| compound | symmetry | case | functional | remark | mean electron effective mass [m_e] | measured |
|---|---|---|---|---|---|---|
| CaTe2O5 | C2/c, No. 15 | - | OFR2 | - | 0.91 | - |
| thallium hexafluoroantimonate | R-3, No. 148 | on the lattice of TlUF6 | r²SCAN | - | 0.96 | - |
| ordered OsSbTe0.5S0.5 | P-1, No. 2 | - | PBEsol | - | 0.49 | - |
| MgZn2SSe2 | Cmc21, No. 36 | - | PBEsol | - | 0.15 | - |
| C9H11ClN2O | P-1, No. 2 | at 2 GPa | r²SCAN+D4 | doubtful | 4.95 | - |
| BiGaTeO6 | P312 | - | SCAN+rVV10 | - | 0.49 | - |
| ordered Ga0.875Al0.125Te0.25Se0.75 | P3m1, No. 156 | -1% uniaxial strain along [1-100] | GLLB-SC | - | 0.44 | - |
| ordered ZrS1.5Se0.5 | - | isolated sheet | PBEsol | - | 0.41 | - |
| HfSiC2 | P3m1, No. 156 | - | PBEsol | doubtful | 0.73 | - |
| C16H12Se2 | P21/c, No. 14 | - | r²SCAN+D3(BJ) | doubtful: the result may have an error that comes from the set-up or the analysis | 6.31 | - |
| lithium niobium vanadium sulfide Li2NbVS4 | P-6m2, No. 187 | - | LDA | doubtful: the result may have an error that comes from the set-up or the analysis | 0.84 | - |
| rubidium cesium niobium oxide Rb2CsNbO4 | I-42m, No. 121 | - | PBEsol | - | 0.52 | - |
| tin platinum sulfide SnPt3S8 | C2/m, No. 12 | +2.4% biaxial strain in the (100) plane, other dimensions held | rev-vdW-DF2 | - | 0.39 | - |
| Pb3MoO6 | C2/m | - | LDA | - | 0.63 | - |
| theta-alumina | - | +3.38% shear strain between [100] and [010] | r²SCAN | doubtful: the differences between the cells may be largely numerical noise or rounding | 0.39 | - |
| scandium gallium aluminum arsenide Sc3Ga2Al3As8 | Cmm2, No. 35 | - | r²SCAN | - | 0.28 | - |
| ordered Mg0.5Hg0.25Zn0.25Se0.25Te0.75 | Amm2, No. 38 | - | vdW-DF-C09 | - | 0.08 | - |
| BeAg2SiTe3S | P1, No. 1 | - | rSCAN | doubtful | 0.34 | - |
| calcium molybdenum oxide Ca2MoO5 | I4mm, No. 107 | - | HSE06 | - | 3.41 | - |
| Cd4ZnSe5 | I-4 | -3.6% biaxial strain in the (001) plane | r²SCAN | - | 0.10 | - |
| C6Cl2N2S4 | P21/c, No. 14 | +2.4% biaxial strain in the (001) plane | rVV10 | - | 1.60 | - |
| La2CdO4 | Cmce | - | WC | - | 0.44 | - |
| AlGaS2Se | Cmc21, No. 36 | - | HSE06+D3 | doubtful | 0.41 | - |
| MgGa2Se2S2 | C2, No. 5 | on the lattice of MgAl2Se2S2 | r²SCAN | - | 0.21 | - |
| Na2GeN2 | C2/m, No. 12 | - | MGGAC | - | 0.34 | - |
| Sr5Bi2OSe | P4/mmm, No. 123 | - | r²SCAN | - | 0.25 | - |
| Ca3Al3Ge2NbO14 | P321, No. 150 | - | TASK | doubtful | 3.38 | - |
| zinc-blende InP | F-43m | - | optB86b-vdW | - | 0.04 | electron mass = 0.077 m_e (at Γ) |
| NaCuHgSiS4 | I-4, No. 82 | - | HSE12s | - | 0.24 | - |
| barium aluminate | P6322, No. 182 | +2.4% uniaxial strain along [0001] | AK13 | - | 1.74 | - |
| strontium aluminum titanium oxide SrAl2TiO6 | R32, No. 155 | - | PBEsol | doubtful | 1.51 | - |
| ordered Mg0.5Cd0.5S | P3m1, No. 156 | - | r²SCAN | - | 0.22 | - |